Computed values

Q: What does hybrid DFT (HSE06) give for Na2LiCe3S6 in C2/m?
A: The theoretical smallest direct band-gap energy Eg,dir is 2.86 eV.

Task: estimate the hybrid DFT (HSE06) result for WNa2CsBr8 in P-1, No. 2.
Answer: theoretical smallest direct band-gap energy Eg,dir 1.29 eV